Computed values

Measurements on the (0001) surface of Zn (P63/mmc) find a surface energy of 0.575 J/m² (hcp, single crystal, (0001) face, cleavage). Calculations on the (0001) surface plane of hcp zinc [P6_3/mmc] (14.8 Å film) with PET-OMat-S (machine-learned potential) yield a surface energy of 0.4 J/m².